DFT results

ZnLiSb [Pmmn], with +0.5% equibiaxial strain applied parallel to (100)
functional: LAK
density of states within about 0.4 eV of the Fermi level: 0.057 states/eV per atom

FeLi3F6 [P-31m], neutral vacancy on the lithium sublattice (VLi) (site 1 of 2), 30-atom simulation cell
functional: vdW-DF-C09
calculated widest gap near the Fermi level: 0.918 eV
calculated gap between filled and empty levels: 0.000 eV

Ti2LaKO6 [Amm2]
functional: DFT (PBE)
lattice constant a: 7.860 Å
lattice constant b: 5.586 Å
lattice constant c: 5.605 Å

zinc-blende ZnSe [F-43m], (110) surface, 8.0 Å film
functional: DFT-LDA
ionization potential: 5.9 eV
experimental value: ionisation energy 6.82 eV ((110) face, photothreshold)

SiC7 [P-42m], with -1% equibiaxial strain applied parallel to (001)
functional: DFT (PBE)
lattice constant a: 3.773 Å
lattice constant c: 3.827 Å

Ga2AlP3 [I-4m2], (100) surface, 3.9 Å film
functional: PET-OMAD-S (machine-learned potential)
surface energy: 0.8 J/m²

AlIn5TeSe3S2, sheet
functional: r2SCAN+D4
electron affinity: 4.1 eV

(110)-oriented SiCO4 surface [C2221], 13.3 Å thin film
functional: DFT (PBEsol)
mean distance to the nearest neighbour: 1.398 Å
distance between the film's outermost nuclei: 14.09 Å
shortest distance between two atoms: 1.192 Å

(001)-oriented Ta3N5 surface [Cmcm], 10.2 Å thin film
functional: RPBE
remark: doubtful: it includes the strain energy of another functional's geometry
surface energy: 1.4 J/m²

Al2Ga2Sb3As [Pm]
functional: HSE06 hybrid DFT
remark: doubtful: it includes the strain energy of another functional's geometry
energy of mixing from GaAlSb2 and GaAlAs2 in the R3m structure: 17.51 meV/atom

Pt2BiP3 [P21]
functional: PET-OMat-S (machine-learned potential)
volume: 18 Å³ per atom

Ge3N4 [I-43d], neutral copper interstitial (Cu_i), 28-atom simulation cell
functional: DFT (PBEsol)
calculated widest gap near the Fermi level: 1.875 eV
calculated gap between filled and empty levels: 0.000 eV

(10-10)-oriented Co2PdSi6 surface [P-3m1], 13.1 Å thin film
functional: r2SCAN meta-GGA
work function: 5.0 eV

TaTiSi4 [F222], nickel-on-silicon substitution (NiSi) (14-fold site), sublattice concentration 1/24
functional: DFT (PBEsol)
density of states within about 0.4 eV of the Fermi level: 0.340 states/eV per atom

GaAl3Te2Se2 [C2]
functional: AM05
density of states within about 0.4 eV of the Fermi level: 0.102 states/eV per atom

GeCu2O4 [Fddd], In substituting for Ge, 1 in 4
functional: DFT (PBEsol)
lattice constant a: 7.871 Å
lattice constant b: 7.896 Å
lattice constant c: 10.12 Å
mean distance from the doped site to its 4 nearest neighbours: 2.071 Å
change in volume per atom: 2.546 %